TiW7 in P4/mmm
functional: the bands' velocities (r²SCAN, with PBEsol's spin-orbit correction)
Drude plasma frequency from r2SCAN, SOC-corrected where applicable: 5.71 eV

PdTe5 in P2/m
functional: the bands' velocities (r²SCAN, with PBEsol's spin-orbit correction)
Drude plasma frequency from r2SCAN, SOC-corrected where applicable: 3.81 eV

CaHf3N4 in R-3m, spin-orbit: if heavy
functional: the bands' velocities (r²SCAN, with PBEsol's spin-orbit correction)
Drude plasma frequency from r2SCAN, SOC-corrected where applicable: 4.98 eV

Ba2PdSn3 in P6/mmm, spin-orbit: if heavy
functional: the bands' velocities (r²SCAN, with PBEsol's spin-orbit correction)
Drude plasma frequency from r2SCAN, SOC-corrected where applicable: 2.22 eV

Sc2HgN in Cmcm
functional: the bands' velocities (r²SCAN, with PBEsol's spin-orbit correction)
Drude plasma frequency from r2SCAN, SOC-corrected where applicable: 2.60 eV

HfTi2N in Cmmm
functional: the bands' velocities (r²SCAN, with PBEsol's spin-orbit correction)
Drude plasma frequency from r2SCAN, SOC-corrected where applicable: 3.55 eV

Ta2Cr3Si in P63/mmc
functional: the bands' velocities (r²SCAN, with PBEsol's spin-orbit correction)
Drude plasma frequency from r2SCAN, SOC-corrected where applicable: 2.49 eV

Ta3W2Mo4 in I4/mmm, spin-orbit: if heavy
functional: the bands' velocities (r²SCAN, with PBEsol's spin-orbit correction)
Drude plasma frequency from r2SCAN, SOC-corrected where applicable: 6.35 eV

Pt3Ag4 in R-3m, spin-orbit: if heavy
functional: the bands' velocities (r²SCAN, with PBEsol's spin-orbit correction)
Drude plasma frequency from r2SCAN, SOC-corrected where applicable: 6.18 eV

BaZn2Sn2 in P4/nmm
functional: the bands' velocities (r²SCAN, with PBEsol's spin-orbit correction)
Drude plasma frequency from r2SCAN, SOC-corrected where applicable: 4.47 eV

Ti3WC4 in R-3m
functional: the bands' velocities (r²SCAN, with PBEsol's spin-orbit correction)
Drude plasma frequency from r2SCAN, SOC-corrected where applicable: 4.33 eV

ordered Hf0.5Zr0.5Mo2 in F-43m
functional: the bands' velocities (r²SCAN, with PBEsol's spin-orbit correction)
Drude plasma frequency from r2SCAN, SOC-corrected where applicable: 5.08 eV